DFT results

* MnPd₂Au [P4/mmm], Mg_Mn, 25% Mg doping: PBEsol+DMFT largest lasting moment of a d shell in the paramagnet 4.062 μB, largest instantaneous moment of a d shell 4.143 μB
* YAg₂Al₂ [P4/nmm], (110) slab, 8.5 Å thick film: PET-OMAD-S (machine-learned potential) surface energy 1.27 J/m²
* SnAs [I4mm], (100) slab, 9.9 Å thick film: PET-OMat-S (machine-learned potential) surface energy 0.43 J/m²
* Fe₂Co₃Ge [P3̄m1], (101̄0) slab, 6.9 Å thick film: PET-OMat-S (machine-learned potential) surface energy 2.12 J/m²